Simulation summary

formula, case, method, remark, result
a free-standing (001) film of 6 cation layers cut from monoclinic (P21/c) Hf0.5Zr0.5O2, "Hf and Zr in alternate planes, 2×1 cell, bare, doped with 1 N for O and 1 F for O per 53 Å² cell, dopants in the second cation layer at the face with the lower vacuum level before doping", LDA on r2SCAN+rVV10 geometries, not checked against measurements, "energy of solution of N from HF and NH3, releasing H2O 1.748 eV per N; change with doping in E_vac(high) − E_vac(low), with high and low denoting the faces as ranked before doping 0.36 eV"
freestanding (101)-oriented tetragonal ZrO2 (P42/nmc) thin film with a thickness of 6 cation layers, "indexed on a 3.6 × 3.6 × 5.2 Å cell, bare, doped with 1 N for O and 1 F for O per 45 Å² cell, dopants in the second cation layer", LDA on r2SCAN+rVV10 geometries, not checked against measurements, "energy of solution of N from HF and NH3, releasing H2O 1.801 eV per N; Δ(E_vac,near − E_vac,far) on doping (faces near to and far from the dopants) -0.53 eV"
a free-standing (100) film of 6 cation layers cut from β (C2/m) Ga2O3, "indexed on a 12.2 × 3.0 × 5.8 Å cell, 2×1 cell, bare, doped with 2 N for O and 1 O vacancy per 35 Å² cell, dopants in the outermost cation layer", one-shot HSE06 on r2SCAN+rVV10 orbitals and geometries, not checked against measurements, solution energy with NH3 consumed and H2O released 2.075 eV per N
"antipolar o-HfO2 (001) film (Pbca, freestanding, 6 cation layers thick)", "indexed on a 10.0 × 5.2 × 5.0 Å cell, bare, doped with 2 N for O and 1 O vacancy per 52 Å² cell, dopants in the outermost cation layer", LDA on r2SCAN+rVV10 geometries, not checked against measurements, "solution energy with NH3 consumed and H2O released 2.028 eV per N; Δ(E_vac,near − E_vac,far) on doping (faces near to and far from the dopants) -0.96 eV"